We ran SCAN on NbO8TaY2 (P2, monoclinic) and found that its calculated bandgap energy is 3.94 eV.